compound  space group  case  functional  remark  result
Hf5NbRu4  P4/mmm  -  PBEsol  -  B_0 193 GPa
Fe2GeSi  P4/mmm  Al atom occupying a Si lattice site (Al(Si)), 1 out of 8  r²SCAN  -  length of lattice vector a 2.795 Å; c-axis length 5.605 Å; average of the 8 shortest interatomic distances from the doping site 2.439 Å; ΔV_atom/V_atom 0.445 %
Pb3Sn2S4Se  Imm2  neutral Pb interstitial, 30-atom cell, from the pure elements  PBEsol  -  ΔE_f 2.21 eV
HfCu2Se3  P21/m  -  PET-OMat-S+D3(BJ) (machine-learned potential)  -  polycrystalline shear modulus in the Voigt-Reuss-Hill approximation 23.10 GPa; Hill-averaged Young's modulus 58.63 GPa; Poisson's ratio (Voigt–Reuss–Hill average) 0.269
GaCo2Cr  P4/mmm  neutral missing Cr atom (v(Cr)), 32-atom simulation cell, with respect to the elemental phases  MACE-MPA-0 (machine-learned potential)  -  ΔE_f 1.93 eV
NiPd3Fe2  C2/m  -  r²SCAN  -  density of electronic states g(E) within roughly 0.2 eV on either side of the Fermi level 0.703 states/eV per atom; electron spin polarization in an energy window around E_F -66.03 %; polycrystalline shear modulus in the Voigt-Reuss-Hill approximation 67.85 GPa; Hill-averaged Young's modulus 181.0 GPa; largest local spin magnetic moment μ_spin 3.453 μ_B; Poisson's ratio (Voigt–Reuss–Hill average) 0.334
PdTa2 (110) surface  Fmmm  slab thickness = 13.8 Å  rev-vdW-DF2  -  work function Φ 4.51 eV
CdZnCaTeO6  R3  -  PBEsol  -  aggregate shear-wave velocity V_S 3.049 km/s; Debye temperature from elastic constants 438.4 K
Pt5PdZn4  P4/mmm  -  PBEsol  -  elastic tensor component C33 252.1 GPa; elastic tensor component C44 91.44 GPa; Poisson's ratio (Voigt–Reuss–Hill average) 0.342; polycrystalline longitudinal sound velocity 4.434 km/s; aggregate shear-wave velocity V_S 2.170 km/s; Debye temperature from elastic constants 300.2 K
MgKSbCl6  P312  -  WC  -  m_e* 1.27 mₑ
MnCO3  P2/c  (010) surface, 14.3 Å film  r2SCAN+rVV10  not the ground state  electron affinity 2.92 eV
tau-boride Al3Co20B6  -  -  PBEsol+DMFT  -  largest paramagnetic-state d-shell local moment at long times 0.567 μ_B; largest unscreened (instantaneous) d-shell local moment 1.525 μ_B
Mg6VZnO8  P4/mmm  neutral Mg vacancy (site 3 of 3), 32-atom cell, from the pure elements  r2SCAN+D3(BJ)-ATM  -  ΔE_f 3.04 eV
MoTaN  P4/nmm  -  LAK  -  density of electronic states g(E) within roughly 0.4 eV on either side of the Fermi level 0.260 states/eV per atom
Sr2SeBr2  R-3m  ultrathin sheet, 1 monolayer  r²SCAN  doubtful: it includes the strain energy of another functional's geometry  formation energy per atom -2.45 eV per atom
Nb5TiC3  R3  neutral missing C atom (v(C)), 36-atom host supercell  r²SCAN  -  mean radial displacement of the defect's first coordination shell (positive outward) 0.065 Å; largest host-atom relaxation distance 0.097 Å
Al2CuPt2Ti (110) surface  P2/m  slab thickness = 11.3 Å  r²SCAN  -  density of electronic states g(E) within roughly 0.2 eV on either side of the Fermi level 0.429 states/eV per atom
Co7B3  P63mc  Mn substituting for Co (site 1 of 3), 1 in 28  PBEsol  -  density of electronic states g(E) within roughly 0.4 eV on either side of the Fermi level 1.000 states/eV per atom; electron spin polarization in an energy window around E_F -49.46 %; total magnetization of the cell 28.22 μ_B; largest local spin magnetic moment μ_spin 1.722 μ_B
GaCo3Mg2  R-3m  -  PBEsol  -  density of electronic states g(E) within roughly 0.4 eV on either side of the Fermi level 0.893 states/eV per atom; electron spin polarization in an energy window around E_F -54.68 %; largest local spin magnetic moment μ_spin 1.278 μ_B
CrGaAl2  I4/mmm  W substituting for Cr, 1 in 8  HSE06  -  substitutional energy 0.20 eV
Ti8Si2C3N  Cm  -  vdW-DF3-opt2  doubtful: it includes the strain energy of another functional's geometry  excess enthalpy over a mechanical mixture of Cmcm Ti4SiN2 and Cmcm Ti4SiC2 -6.915 meV per atom
ScCr2Te4  C2/m  -  r²SCAN  -  density of electronic states g(E) within roughly 0.2 eV on either side of the Fermi level 0.381 states/eV per atom; electron spin polarization in an energy window around E_F 87.18 %; largest local spin magnetic moment μ_spin 3.219 μ_B
Al6Cu3Rh  P3m1  Ga atom occupying an Al lattice site (Ga(Al)) (site 1 of 6), 1 out of 18  HSE06  -  density of electronic states g(E) within roughly 0.4 eV on either side of the Fermi level 0.157 states/eV per atom
Cd3Mg2S2Se3 (010) surface  Cm  slab thickness = 6.3 Å  r²SCAN  -  surface energy per unit area 0.50 J/m²